With r2SCAN meta-GGA, we obtain for the point defect $\mathrm{Li_{Pd}}$ in Tl$_{2}$Pd (#140) (substituted fraction x = 1/8) a density of states within about 0.4 eV of the Fermi level of 0.397 states/eV per atom.
With BEEF-vdW, we obtain for Pt$_{2}$BaAs$_{2}$ (#139) a density of states within about 0.4 eV of the Fermi level of 0.452 states/eV per atom.
Calculations on Cu substituting for Ag in Ti2AgAl3 (C2/m) (1 in 6) with HSE06 hybrid DFT yield a density of states within about 0.4 eV of the Fermi level of 0.329 states/eV per atom.
With r2SCAN meta-GGA, we obtain for La$_{5}$As$_{4}$Bi (#166) a density of states within about 0.4 eV of the Fermi level of 0.154 states/eV per atom.
With r²SCAN+SOC, we obtain for a neutral C vacancy (next to 3 Si and 1 Sn) in Sn2Si4C3Ge3 (P1) (24-atom cell) a density of states within about 0.4 eV of the Fermi level of 0.134 states/eV per atom.
Calculations on the point defect $\mathrm{Sn_{In}}$ (next to 4 In, 4 Mg and 4 Y) in In$_{3}$YMg$_{2}$ (#12) (substituted fraction x = 1/18) with r2SCAN meta-GGA yield a density of states within about 0.4 eV of the Fermi level of 0.372 states/eV per atom.
Calculations on a neutral Ba vacancy (11-fold site) in Ba2Ag (P31m) (27-atom cell) with GGA-PBEsol yield a density of states within about 0.4 eV of the Fermi level of 1.084 states/eV per atom.
With HSE06 hybrid DFT, we obtain for the neutral point defect $\mathrm{La_{i}}$ in SnZn$_{2}$La$_{5}$ (#140) (32-atom simulation cell) a density of states within about 0.4 eV of the Fermi level of 0.740 states/eV per atom.
Calculations on Ti substituting for V in VWTaC3 (P3m1) (1 in 4) with WC yield a density of states within about 0.4 eV of the Fermi level of 0.438 states/eV per atom.
Calculations on Al$_{7}$Cu (#225) with HSE06 hybrid DFT yield a density of states within about 0.4 eV of the Fermi level of 0.309 states/eV per atom.
With r2SCAN meta-GGA, we obtain for Pt substituting for Ir (next to 6 Ir, 2 Ru and 5 Si) in RuIr3Si2 (Pmc21) (1 in 12) a density of states within about 0.4 eV of the Fermi level of 0.457 states/eV per atom.
Calculations on the point defect $\mathrm{P_{N}}$ (next to 5 Ti and 1 V) in VTi$_{5}$C$_{3}$N$_{3}$ (#6) (substituted fraction x = 1/6) with HSE06 hybrid DFT yield a density of states within about 0.4 eV of the Fermi level of 0.253 states/eV per atom.
Calculations on the neutral point defect $\mathrm{Hf_{Ni}}$ (3-fold site) in Ni$_{2}$Ti$_{2}$HfSi$_{3}$ (#6) (32-atom simulation cell) with WC yield a density of states within about 0.4 eV of the Fermi level of 0.722 states/eV per atom.
Calculations on the neutral point defect $\mathrm{O_{i}}$ in Al$_{2}$Cu$_{9}$Sc (#12) (36-atom simulation cell) with BEEF-vdW yield a density of states within about 0.4 eV of the Fermi level of 0.389 states/eV per atom.
With GGA-PBEsol, we obtain for InZn$_{4}$Ba$_{2}$Ge$_{3}$ (#115) a density of states within about 0.4 eV of the Fermi level of 0.279 states/eV per atom.
With r2SCAN meta-GGA, we obtain for the point defect $\mathrm{Zr_{Hf}}$ in TaHfN$_{2}$ (#164) (substituted fraction x = 1/9) a density of states within about 0.4 eV of the Fermi level of 0.405 states/eV per atom.
Calculations on GaMg$_{2}$Ba$_{2}$ (#15) with r2SCAN meta-GGA yield a density of states within about 0.4 eV of the Fermi level of 0.626 states/eV per atom.
With WC, we obtain for the point defect $\mathrm{Br_{S}}$ in a sheet of HfSTe (doped with 25% bromine) a density of states within about 0.4 eV of the Fermi level of 0.359 states/eV per atom.
With GGA-PBEsol, we obtain for the point defect $\mathrm{Hg_{Ga}}$ (5-fold site) in Ga$_{2}$Au$_{2}$Sr (#67) (substituted fraction x = 1/12) a density of states within about 0.4 eV of the Fermi level of 0.430 states/eV per atom.
Calculations on 1T-TaS$_{2}$ with optB88-vdW yield a density of states within about 0.4 eV of the Fermi level of 0.478 states/eV per atom.
With HSE06 hybrid DFT, we obtain for the neutral point defect $\mathrm{Va_{Ta}}$ in Mo$_{3}$NbTa$_{2}$ (#123) (24-atom simulation cell) a density of states within about 0.4 eV of the Fermi level of 0.666 states/eV per atom.
Calculations on Co$_{3}$Rh$_{2}$ (#187) with DFT-LDA yield a density of states within about 0.4 eV of the Fermi level of 1.294 states/eV per atom, a spin polarisation near the Fermi level of -8.67 % and a largest spin moment on one atom of 1.639 μB.
Calculations on Sn$_{3}$Nb$_{2}$S$_{7}$Se$_{3}$ (#8) with SG4 yield a density of states within about 0.4 eV of the Fermi level of 0.239 states/eV per atom.
Calculations on the neutral point defect $\mathrm{Va_{Ru}}$ in Pt$_{2}$Ru (#139) (27-atom simulation cell) with EV93 yield a density of states within about 0.4 eV of the Fermi level of 1.262 states/eV per atom.
Calculations on InPd$_{2}$Zr$_{3}$ (#123) with MS-PBEl yield a density of states within about 0.4 eV of the Fermi level of 0.876 states/eV per atom.
Calculations on the point defect $\mathrm{Mn_{Si}}$ in A15 Cr$_{3}$Si (substituted fraction x = 1/8) with GAM yield a density of states within about 0.4 eV of the Fermi level of 0.751 states/eV per atom, a spin polarisation near the Fermi level of 1.00 %, a net spin moment of the cell of 3.034 μB and a largest spin moment on one atom of 2.685 μB.
With MS1, we obtain for Ta3W4Mo (P4/mmm) a density of states within about 0.4 eV of the Fermi level of 0.525 states/eV per atom.
With GGA-PBEsol, we obtain for the point defect $\mathrm{Mo_{Zr}}$ in ZrHfN$_{2}$ (#187) (substituted fraction x = 1/9) a density of states within about 0.4 eV of the Fermi level of 0.272 states/eV per atom.
With HSE06 hybrid DFT, we obtain for the neutral point defect $\mathrm{Nb_{Co}}$ in NiCo$_{4}$Nb (#216) (24-atom simulation cell) a density of states within about 0.4 eV of the Fermi level of 0.354 states/eV per atom, a spin polarisation near the Fermi level of -24.95 %, a net spin moment of the cell of 22.64 μB and a largest spin moment on one atom of 2.062 μB.
With HISS, we obtain for Mo$_{2}$W$_{2}$NbTa$_{2}$ (#38) a density of states within about 0.4 eV of the Fermi level of 0.527 states/eV per atom.
With r²SCAN+D3(BJ), we obtain for Sn$_{3}$Ti$_{2}$S$_{6}$Se$_{4}$ (#12) a density of states within about 0.4 eV of the Fermi level of 0.149 states/eV per atom.
With DFT-LDA, we obtain for the neutral point defect $\mathrm{Pt_{Cu}}$ in Al$_{2}$CuPt (#225) (32-atom simulation cell) a density of states within about 0.4 eV of the Fermi level of 0.224 states/eV per atom.